| formula | symmetry | system | functional | remark | result |
|---|---|---|---|---|---|
| Ti(NMe2)4 adsorbed on β-Si3N4(0001) with 6.0 OH and 6.0 NH per nm² | - | molecular adsorbate, areal density 0.67 nm⁻² | RPBE-D3//r2SCAN+rVV10 | not checked against measurements; the surface is metastable, as it has a lower form; at best metastable, as a reacted form is lower in r2SCAN+rVV10 | adsorption energy (negative if bound) -0.87 eV |
| gas-phase dissociative ionization e⁻ + InMeBr2 → InMeBr + Br⁺ + 2 e⁻ | - | - | PBE0-D3(BJ)//ωB97X-D3(BJ) | not checked against measurements | reaction threshold energy from thermochemistry at 0 K 15.14 eV |
| a free-standing (001) film of 6 cation layers cut from β (C2/m) Ga2O3 | - | indexed on a 12.2 × 3.0 × 5.8 Å cell, 2×1 cell, with 4 H2O taken up on each face per 37 Å² cell | r2SCAN+rVV10 | not checked against measurements | surface stress along the 6.08 Å cell edge (tensile positive) 0.44 N/m; surface stress perpendicular to the 6.08 Å cell edge (tensile positive) 0.14 N/m; magnitude of the surface stress fxy (x along the 6.08 Å cell edge) 0.19 N/m |
| Xe–Lu pair (neutral atoms, isolated) | - | energetically lowest electronic state obtained | scalar-relativistic r2SCAN | - | energy of the HOMO with the atoms 2.6 Å apart -2.41 eV; energy of the HOMO with the atoms 2.8 Å apart -2.45 eV; energy of the HOMO with the atoms 3 Å apart -2.48 eV; energy of the HOMO with the atoms 3.25 Å apart -2.51 eV; energy of the HOMO with the atoms 3.5 Å apart -2.54 eV; energy of the HOMO with the atoms 3.75 Å apart -2.56 eV |
| amorphous ternary oxide containing indium and zinc in a mole ratio of 1 to 5 | - | O atom (bonded to 1 In and 3 Zn; 3.71 Å from the defect) at an O vacancy (charge 0; the missing O was bonded to 3 In; nearest metals In at 1.8 Å, In at 1.9 Å, In at 2.3 Å, Zn at 3.1 Å and Zn at 3.2 Å) | LAK on r2SCAN geometries | such values missed their lab check; a learned potential made the glass | ¹⁷O NMR quadrupolar coupling parameter C_Q -2.57 MHz |
| zinc-blende AlAs | #216 | substitutional Ir impurity at the Al site, at the chemical-potential limit giving the lowest formation energy, Δμ(Ir) = -1.11 eV, Δμ(Al) = -0.96 eV (elemental references) | r2SCAN with HSE06 band edges | not checked against measurements | defect formation energy of the +2 charge state for EF at the valence band edge 2.04 eV; defect formation energy of the 0 charge state for EF at the valence band edge 3.06 eV; defect formation energy of the -1 charge state for EF at the valence band edge 4.65 eV; defect formation energy of the -2 charge state for EF at the valence band edge 6.79 eV; defect formation energy of the -3 charge state for EF at the valence band edge 9.70 eV; energy of defect formation with the Fermi level at the gap centre 3.06 eV |
| substitutional Br at the W site 5.1 Å below the Si-terminated (112) surface of tetragonal WSi2 | - | - | r2SCAN+rVV10 on rescaled rev-vdW-DF2 geometries | the same calculation in rev-vdW-DF2 missed its lab check on pure metals; metastable, as a structure with a displaced host atom lies lower | ΔE for host + HBr(g) → host with Br replacing one W + ½ H2(g) + W(s) 7.60 eV |
| H-terminated Si(111) (one H per top Si atom) with 10.4 H per nm² additionally adsorbed | - | reaction H(g) → H(surface), 1.15 nm² slab cell | HSE06//r2SCAN+rVV10 | r2SCAN+rVV10 missed its lab check on metals; a rebuilt layer, which a real surface needn't reach | average reaction energy from zero to this coverage -2.19 eV |